Calculated properties

At the optB86b-vdW level, Se substituting for N in TiZrCN [R3m] (1 in 7) (remark: doubtful: it includes the strain energy of another functional's geometry) shows a ΔE_sub of 3.6 eV.
At the r2SCAN+rVV10 level, a molybdenum-on-iron substitution (MoFe) in hexagonal FePd3 [No. 194] (sublattice concentration 1/6) (remark: doubtful: it includes the strain energy of another functional's geometry) shows a ΔE_sub of 0.4 eV.
According to HSE06+D3(BJ), a lutetium-on-zirconium substitution (LuZr) (site 3 of 3) in monoclinic HfZr3S6Se2 [No. 10] (sublattice concentration 1/6) (remark: doubtful: it includes the strain energy of another functional's geometry) has a ΔE_sub of 0.6 eV.
At the PET-OMat-S (machine-learned potential) level, a platinum-on-rhodium substitution (PtRh) in cubic IrRhZnAl [No. 216] (sublattice concentration 1/8) shows a ΔE_sub of -0.2 eV.
At the SevenNet-l3i5 (machine-learned potential) level, a cadmium-on-indium substitution (CdIn) (site 2 of 3) in orthorhombic In3Ga2Al3As8 [No. 16] (sublattice concentration 1/6) shows a ΔE_sub of 0.2 eV.
According to DFT (r2SCAN), a silver-on-zinc substitution (AgZn) in trigonal CaMgZn2Al2 [No. 164] (sublattice concentration 1/12) has a ΔE_sub of 0.0 eV.
At the PET-OMat-S (machine-learned potential) level, an arsenic-on-antimony substitution (AsSb) (site 3 of 3) in orthorhombic Ga3PSb2 [No. 25] (sublattice concentration 1/8) shows a ΔE_sub of -0.3 eV.
According to hybrid DFT (HSE06), a calcium-on-strontium substitution (CaSr) in tetragonal Sr2Pd4In3Ga [No. 115] (sublattice concentration 1/8) (remark: doubtful: it includes the strain energy of another functional's geometry) has a ΔE_sub of 0.1 eV.
According to DFT-PBEsol, a tantalum-on-zirconium substitution (TaZr) (site 2 of 2) in tetragonal HfZr3O8 [No. 121] (sublattice concentration 1/12) has a ΔE_sub of 3.4 eV.
According to hybrid DFT (HSE06), a nickel-on-zinc substitution (NiZn) in wurtzite zinc telluride [No. 186] (sublattice concentration 1/18) (remark: doubtful: it includes the strain energy of another functional's geometry) has a ΔE_sub of 1.2 eV.
At the DFT (r2SCAN) level, an arsenic-on-silicon substitution (AsSi) in tetragonal Mg3Si2 [No. 127] (sublattice concentration 1/16) (remark: doubtful) shows a ΔE_sub of -0.8 eV.
At the hybrid DFT (HSE06) level, a zinc-on-copper substitution (ZnCu) in trigonal HfCuSn [No. 157] (sublattice concentration 1/9) shows a ΔE_sub of 0.6 eV.
At the DFT-PBEsol level, a tin-on-tantalum substitution (SnTa) (14-fold site) in orthorhombic Ta5Al3 [No. 69] (sublattice concentration 1/20) shows a ΔE_sub of 1.0 eV.
At the DFT (r2SCAN) level, a niobium-on-hafnium substitution (NbHf) in orthorhombic MgHfPt2Bi2 [No. 43] (sublattice concentration 1/4) shows a ΔE_sub of 1.7 eV.
At the DFT-PBEsol level, a cadmium-on-gold substitution (CdAu) in hexagonal Hf3Ir2Au3 [No. 189] (sublattice concentration 1/9) shows a ΔE_sub of 0.4 eV.
According to r2SCAN+rVV10, an iron-on-cobalt substitution (FeCo) (site 1 of 4) in trigonal Sc3Co8Sn [No. 156] (sublattice concentration 1/24) (remark: doubtful: it includes the strain energy of another functional's geometry) has a ΔE_sub of -0.1 eV.
According to r2SCAN+rVV10, an iron-on-copper substitution (FeCu) (4-fold site) in monoclinic Sr3Cu9Al2 [No. 12] (sublattice concentration 1/18) has a ΔE_sub of 0.7 eV.
At the DFT (r2SCAN) level, a copper-on-gold substitution (CuAu) in rhombohedral Nb2AuC [No. 166] (sublattice concentration 1/7) shows a ΔE_sub of 0.8 eV.
At the hybrid DFT (HSE06) level, a nickel-on-silicon substitution (NiSi) in tetragonal ScZr4TiSi4 [No. 83] (sublattice concentration 1/16) shows a ΔE_sub of 1.8 eV.
According to PET-OMat-S (machine-learned potential), a lead-on-aluminum substitution (PbAl) (site 1 of 3) in hexagonal WAl5 [No. 182] (sublattice concentration 1/40) has a ΔE_sub of 2.6 eV.
According to SOGGA11, a silicon-on-phosphorus substitution (SiP) (site 2 of 2) in monoclinic Al3P2As [No. 4] (sublattice concentration 1/16) (remark: doubtful: it includes the strain energy of another functional's geometry) has a ΔE_sub of 2.5 eV.
At the DFT-PBEsol level, Zn substituting for V in MgV2O4 [I41/amd] (1 in 8) shows a ΔE_sub of 1.8 eV.
At the AM05 level, a bismuth-on-tellurium substitution (BiTe) (site 6 of 6) in monoclinic Be2HgZn3Te6 [No. 8] (sublattice concentration 1/18) (remark: doubtful: it includes the strain energy of another functional's geometry) shows a ΔE_sub of 1.9 eV.
At the optB88-vdW level, a lithium-on-molybdenum substitution (LiMo) (site 1 of 2) in delta3-molybdenum mononitride (sublattice concentration 1/16) (remark: doubtful: it includes the strain energy of another functional's geometry) shows a ΔE_sub of -0.7 eV.
According to hybrid DFT (HSE06), a copper-on-niobium substitution (CuNb) in lithium niobite (LiNbO2) (sublattice concentration 1/8) (remark: doubtful: it includes the strain energy of another functional's geometry) has a ΔE_sub of 5.6 eV.
According to r2SCAN+D3(BJ)-ATM, an indium-on-germanium substitution (InGe) in perovskite zinc metagermanate [No. 62] (sublattice concentration 1/8) has a ΔE_sub of 2.5 eV.
At the optB88-vdW level, an aluminum-on-germanium substitution (AlGe) in hexagonal Sr2Zn2GeSn [No. 187] (sublattice concentration 1/4) (remark: doubtful: it includes the strain energy of another functional's geometry) shows a ΔE_sub of 0.6 eV.
According to DFT-PBEsol, Ti substituting for Ga (site 2 of 2) in CaGa4O7 [C2/c] (1 in 8) (remark: doubtful) has a ΔE_sub of -1.8 eV.
At the SCAN+rVV10 level, Ru substituting for Fe in FeAl2 [P4/mmm] (1 in 8) (remark: doubtful: it includes the strain energy of another functional's geometry) shows a ΔE_sub of -1.0 eV.
At the PET-MAD-S 1.6 (machine-learned potential) level, a phosphorus-on-sulfur substitution (PS) (site 6 of 6) in trigonal TaSn4S6Se4 [No. 156] (sublattice concentration 1/18) (remark: doubtful: it includes the strain energy of another functional's geometry) shows a ΔE_sub of 2.2 eV.
According to PET-MAD-S 1.6 (machine-learned potential), a zinc-on-aluminum substitution (ZnAl) in hexagonal MgCu6Al [No. 187] (sublattice concentration 1/6) has a ΔE_sub of 0.6 eV.
According to DFT (r2SCAN), an arsenic-on-phosphorus substitution (AsP) in cadmium germanium diphosphide chalcopyrite (sublattice concentration 1/16) has a ΔE_sub of 0.1 eV.